Calculated properties

a free-standing (111) film of 5 cation layers cut from polar orthorhombic (Pca21) ZrO2, polar axis c, with 2 H2O taken up on each face per 46 Å² cell / LDA on r2SCAN+rVV10 geometries (remark: not checked against measurements) / bulk energy difference ΔE, parent phase minus monoclinic (P21/c) phase 40.1 meV per cation
a free-standing (100) film of 8 cation layers cut from tetragonal (P42/nmc) HfO2, indexed on a 3.6 × 3.6 × 5.2 Å cell, with 3 H2O taken up on each face per 37 Å² cell / r2SCAN+rVV10 (remark: not checked against measurements) / bulk energy difference ΔE, parent phase minus monoclinic (P21/c) phase 127.8 meV per cation
isolated slab with 8 metal-atom layers built from bulk ferroelectric Pca21 Hf0.5Zr0.5O2 in the (001) orientation, slab with 2 H2O taken up per side in a 26 Å² cell, c as the polar axis, Hf planes alternating with Zr planes, positive/negative faces defined as cut / r2SCAN on r2SCAN+rVV10 geometries (remark: not checked against measurements) / bulk energy difference ΔE, parent phase minus monoclinic (P21/c) phase 55.3 meV per cation